- silicon (100)-(2×1) with a single chlorine on each dimer atom, etch step Cl2(g) → Cl (held as an anion, near the surface but with no covalent bond to it) + Cl (on a further Si and a further Si), with the surface's Si-Si parted (the first reaction of Cl2 near the Si-Si back bond of (*Si)SiCl3; once the site has reacted with 2 Cl2), 1.18 nm² cell: RPBE//r²SCAN+rVV10 (remark: r2SCAN+rVV10 missed its lab check on barriers; a higher saddle may lie on the way; another bond may react more easily; includes the strain of a crowded layer) activation energy from the adsorbed state 1.51 eV, E_TS − E_separated reactants 1.66 eV, transition-state energy relative to the final state, E_TS − E_FS 0.26 eV, overall activation energy, taken as the largest climb from any state to a later one 1.66 eV
- α-cristobalite SiO2(101) with 4.9 F per nm², ligand transfer F* + SiCl3(CH3) → Cl* + SiFCl2(CH3), which hands Cl to a top Si atom (originally bonded to 3 O and 1 F), 1.63 nm² cell: ωB97M-V//r²SCAN+rVV10 with a CCSD(T) cluster correction (remark: r2SCAN+rVV10 missed its lab check on barriers) activation energy from the adsorbed state 2.25 eV, E_TS − E_separated reactants 1.86 eV, reverse barrier from the adsorbed products 2.12 eV, maximum energy climb along the path through desorption, from any state to a later one 2.25 eV